Crystal, Space group, Case, Theory, Result, measured
InAlN2, Cm, -, PBEsol on HSE06 bands + SOC, electron mobility averaged over all directions at 300 K 858.7 cm²/Vs; Tr(μh)/3 at T = 300 K 57.53 cm²/Vs, -
Mg2STe, R3m, -, PBEsol on HSE06 bands + SOC, "electron mobility averaged over all directions at 300 K 249.0 cm²/Vs; electron mobility (⊥ c, 300 K) 236.9 cm²/Vs; 300 K electron mobility along the crystallographic c-axis 273.2 cm²/Vs; Tr(μh)/3 at T = 300 K 40.83 cm²/Vs; in-plane (ab) hole mobility at 300 K 60.50 cm²/Vs", -
wurtzite SiGe, P63mc, pressure: 6 GPa, PBEsol on HSE06 bands + SOC, "electron mobility averaged over all directions at 300 K 642.2 cm²/Vs; electron mobility (⊥ c, 300 K) 874.2 cm²/Vs; 300 K electron mobility along the crystallographic c-axis 178.2 cm²/Vs", -
MgZnO2, I41/amd, -, PBEsol on HSE06 bands + SOC, "electron mobility averaged over all directions at 300 K 249.7 cm²/Vs; electron mobility (⊥ c, 300 K) 259.7 cm²/Vs; 300 K electron mobility along the crystallographic c-axis 229.7 cm²/Vs; mean electron mobility in the plane of strain at 300 K 259.7 cm²/Vs; electron mobility μe normal to the strain plane at 300 K 229.7 cm²/Vs", -
tetragonal SiS2, I-42d, uniaxially strained by -1.5% along [001], PBEsol on HSE06 bands + SOC, electron mobility averaged over all directions at 300 K 126.4 cm²/Vs; μe along the stress axis at 300 K 154.4 cm²/Vs; average μe perpendicular to the stress direction at T = 300 K 112.4 cm²/Vs; Tr(μh)/3 at T = 300 K 23.51 cm²/Vs; hole mobility along the stress direction at 300 K 23.57 cm²/Vs; average hole mobility perpendicular to the stress at 300 K 23.48 cm²/Vs, -
InAsO3, R3m, -, PBEsol on HSE06 bands + SOC, "electron mobility averaged over all directions at 300 K 59.31 cm²/Vs; electron mobility (⊥ c, 300 K) 59.91 cm²/Vs; 300 K electron mobility along the crystallographic c-axis 58.09 cm²/Vs", -
Mg3NSb, Pm-3m, pressure: 5 GPa, PBEsol on HSE06 bands + SOC, electron mobility averaged over all directions at 300 K 452.8 cm²/Vs; Tr(μh)/3 at T = 300 K 288.5 cm²/Vs, -
InAlP2, P-4m2, +1% biaxial strain in the (110) plane, PBEsol on HSE06 bands + SOC, "electron mobility averaged over all directions at 300 K 308.9 cm²/Vs; mean electron mobility in the plane of strain at 300 K 386.9 cm²/Vs; Tr(μh)/3 at T = 300 K 246.8 cm²/Vs; in-plane averaged hole mobility μh (strained plane, T = 300 K) 210.6 cm²/Vs; mobility of holes along the normal to the strained plane at T = 300 K 319.1 cm²/Vs", "Al0.5In0.5P (alloy, F-43m): electron mobility = 400 cm²/(V s) (1e+17 carriers per cm³, 300 K, n-type, Se-doped)"